Simulation summary

Task: estimate the HSE06 result for CoCu₂ (No. 164).
Answer: calculated band gap 0.00 eV